DFT results

RbEuSe2 (R-3m) | r2SCAN | volume 32.7 Å³ per atom
Ti₃Si₅C₈ (No. 156), +1% biaxial strain in the (11-20) plane | HSE06 | calculated band gap 1.41 eV